{"compound": "TaBr* dissociation to Ta* + Br* on Ta-precovered (17.9 nm⁻²) Al-terminated Al3Ta(110)", "system": "in-plane cell area 1.4 nm²", "method": "harmonic transition-state theory on optB88-vdW//rev-vdW-DF2", "remark": "the same calculation in rev-vdW-DF2 missed its lab check on clean surfaces' barriers", "log10 of the forward rate constant in s⁻¹ (200 °C)": 11.7, "log10 of the forward rate constant in s⁻¹ (300 °C)": 11.8, "log10 of the forward rate constant in s⁻¹ (400 °C)": 11.9, "log10 of the backward rate constant in s⁻¹ (300 °C, per site at unit coverages)": 9.2}
{"compound": "elementary step Mo(PF3)6* → Mo(PF3)5* + PF3* on the Mo/N termination of β-Mo2N(001)", "method": "harmonic transition-state theory on RPBE//rev-vdW-DF2", "remark": "a lower path, on which other bonds change too, may exist; only an estimate, as no saddle converged; further bonds break past the saddle; the reactant is unbound in this method, so this means little", "log10 of the forward rate constant in s⁻¹ (200 °C)": -8.2, "log10 of the forward rate constant in s⁻¹ (300 °C)": -4.7, "log10 of the forward rate constant in s⁻¹ (400 °C)": -2.3}
{"compound": "reaction Co(EtCp)2* → Co(EtCp)* + (EtCp)* on Si-terminated CoSi2(111) precovered with 6.1 Co per nm²", "system": "in-plane cell area 1.49 nm²", "method": "harmonic transition-state theory on RPBE//rev-vdW-DF2", "remark": "the path may rise further; only an estimate, as no saddle converged; may be too fast, as any rise to the separated fragments isn't counted", "log10 of the forward rate constant in s⁻¹ (200 °C)": -2.2, "log10 of the forward rate constant in s⁻¹ (300 °C)": 0.4, "log10 of the forward rate constant in s⁻¹ (400 °C)": 2.2, "log10 of the reaction probability per collision from the gas (300 °C)": -18.2}
{"compound": "the reaction Al(CH3)3* → Al(CH3)2* + CH3* on Al-terminated Ni2Al3(10-11)", "method": "harmonic transition-state theory on rev-vdW-DF2", "remark": "this method missed its lab check on barriers; the saddle has no imaginary mode on a rigid slab", "log10 of the forward rate constant in s⁻¹ (200 °C)": 12.8, "log10 of the forward rate constant in s⁻¹ (300 °C)": 12.8, "log10 of the forward rate constant in s⁻¹ (400 °C)": 12.7, "log10 of the backward rate constant in s⁻¹ (300 °C, per site at unit coverages)": 7.4, "log10 of the reaction probability per collision from the gas (300 °C)": 0.0}
{"compound": "dissociation of Mo(N(CH3)2)4* into Mo(CH3NCH2)(N(CH3)2)3* and H* on Mo(110) with 14.3 preadsorbed Zn atoms per nm²", "system": "in-plane cell area 1.75 nm²", "method": "harmonic transition-state theory on rev-vdW-DF2", "remark": "this method missed its lab check on clean surfaces' barriers; the barrier may be too high, as the path starts above the reactants' lowest state; may be too fast, as any rise to the separated fragments isn't counted", "log10 of the forward rate constant in s⁻¹ (200 °C)": -4.3, "log10 of the forward rate constant in s⁻¹ (300 °C)": -1.8, "log10 of the forward rate constant in s⁻¹ (400 °C)": -0.1, "log10 of the reaction probability per collision from the gas (300 °C)": -11.5}
{"compound": "reaction Ti(N(CH3)2)3(Cp)* → Ti(N(CH3)2)3* + (Cp)* on Si-terminated C54-TiSi2(111) precovered with 17.6 Ti per nm²", "system": "in-plane cell area 1.82 nm²", "method": "harmonic transition-state theory on r²SCAN+rVV10//rev-vdW-DF2", "remark": "the same calculation in rev-vdW-DF2 missed its lab check on clean surfaces' barriers; the program warned about an electronic state; an adsorbed state may be short-lived; may be too fast, as any rise to the separated fragments isn't counted", "log10 of the forward rate constant in s⁻¹ (200 °C)": 13.0, "log10 of the forward rate constant in s⁻¹ (300 °C)": 13.1, "log10 of the forward rate constant in s⁻¹ (400 °C)": 13.1}
{"compound": "decomposition of Al(C2H5)2(CH3O)* to Al(C2H5)(CH3O)* + C2H5* on D0₂₃-structured (I4/mmm) ZrAl3(110) with Al termination", "method": "harmonic transition-state theory on r²SCAN+rVV10//rev-vdW-DF2", "remark": "the same calculation in rev-vdW-DF2 missed its lab check on barriers", "log10 of the forward rate constant in s⁻¹ (200 °C)": 11.9, "log10 of the forward rate constant in s⁻¹ (300 °C)": 12.0, "log10 of the forward rate constant in s⁻¹ (400 °C)": 12.0, "log10 of the backward rate constant in s⁻¹ (300 °C, per site at unit coverages)": 10.1, "log10 of the reaction probability per collision from the gas (300 °C)": 0.0}
{"compound": "surface step Ir(CH2CHCH2)2* + H* → Ir(CH2CHCH2)* + CH3CHCH2* on the (100) face of iridium", "method": "harmonic transition-state theory on rev-vdW-DF2", "remark": "this method missed its lab check on barriers; only an estimate, as no saddle converged", "log10 of the forward rate constant in s⁻¹ (200 °C, per site at unit coverages)": -1.4, "log10 of the forward rate constant in s⁻¹ (300 °C, per site at unit coverages)": 1.1, "log10 of the forward rate constant in s⁻¹ (400 °C, per site at unit coverages)": 3.0, "log10 of the backward rate constant in s⁻¹ (300 °C, per site at unit coverages)": 4.5}